Calculated properties

Hf-V-Pt compound HfV3Pt4 (space group I4mm) by PET-OMAD-S (machine-learned potential) (remark: doubtful: the cell and its end members may not have kept one structure) -> excess enthalpy over a mechanical mixture of P4/nmm HfPt and P4/nmm VPt 36.37 meV per atom